{"compound": "intermetallic ZrTaMo4", "space_group": "Cmmm, no. 65", "method": "LDA", "remark": "doubtful: it includes the strain energy of another functional's geometry", "formation energy [eV/atom]": -0.1}
{"compound": "Al1 As1 Ba1 O8 P1", "space_group": "P3m1, no. 156", "system": "+1.8% [1-100]/[0001] shear strain", "method": "PBEsol", "density of states within about 0.4 eV of the Fermi level [states/eV per atom]": 0.530, "energy relative to the unstrained cell [meV/atom]": 0.383, "shear stress [GPa]": 0.500}
{"compound": "Pd2AuMg", "space_group": "P42/mmc", "method": "SCAN", "computed band gap [eV]": 0.0}
{"compound": "Au2Cu", "space_group": "Cmmm", "method": "optB88-vdW", "density of states within about 0.4 eV of the Fermi level [states/eV per atom]": 0.274}
{"compound": "Pt1 Se1 Ta2 Te5", "space_group": "Cm, no. 8", "method": "rVV10", "density of states within about 0.2 eV of the Fermi level [states/eV per atom]": 0.235}
{"compound": "C12H12Br2Cl2CuN2", "space_group": "P-1, no. 2", "system": "(001) in-plane biaxial strain of +3%, no out-of-plane cell relaxation", "method": "LDA", "net magnetic moment [μB/atom]": 0.0}
{"compound": "Ti4InP3 (titanium indium phosphide)", "space_group": "P6_3/mmc, no. 194", "method": "MACE-MPA-0 (machine-learned potential)", "volume [Å³/atom]": 16}
{"compound": "C3H3IO2", "space_group": "Cmce, no. 64", "system": "at a pressure of 0.5 GPa", "method": "HSE06+D3(BJ)", "remark": "doubtful", "hole mass (harmonic mean over directions) [m_e]": 4.334}
{"compound": "L12 CrPt3", "method": "HSE06", "computed band gap [eV]": 0.0}
{"compound": "Sn9Ge3Si8", "space_group": "C2", "system": "+2% uniaxial strain along [001]", "method": "PET-MAD-S 1.6+D3(BJ) (machine-learned potential)", "volume [Å³/atom]": 27}
{"compound": "Ge6 Pb1 Si5", "space_group": "P3m1, no. 156", "system": "at a pressure of 1 GPa", "method": "BEEF-vdW", "density of states within about 0.4 eV of the Fermi level [states/eV per atom]": 0.172}
{"compound": "CaCoAgSi2 (calcium cobalt silver silicide)", "space_group": "I-4m2, no. 119", "method": "SevenNet-0 (machine-learned potential)", "shear modulus (Hill average) [GPa]": 25.73, "Young's modulus (Hill average) [GPa]": 70.33, "elastic constant C11 [GPa]": 108.1, "elastic constant C12 [GPa]": 68.14, "elastic constant C13 [GPa]": 75.20, "elastic constant C33 [GPa]": 155.5}
{"compound": "intermetallic Li8Ga", "space_group": "I4/mmm, no. 139", "method": "HSE06", "remark": "doubtful", "density of states within about 0.2 eV of the Fermi level [states/eV per atom]": 0.316}
{"compound": "intermetallic Ba4Ni", "space_group": "Fdd2, no. 43", "system": "+2% isotropic strain within the (001) plane", "method": "PBEsol", "density of states within about 0.2 eV of the Fermi level [states/eV per atom]": 0.858, "energy relative to the unstrained cell [meV/atom]": 2.810, "mean in-plane stress, positive in tension [GPa]": 0.502}
{"compound": "YAu2SnAl", "space_group": "P4/nmm", "method": "SevenNet-l3i5 (machine-learned potential)", "remark": "without LO-TO splitting", "highest zone-center phonon frequency [cm-1]": 266}
{"compound": "Ag1 Ga1 Mg2 Se1 Te3", "space_group": "Cc, no. 9", "method": "r2SCAN", "formation energy [eV/atom]": -0.7}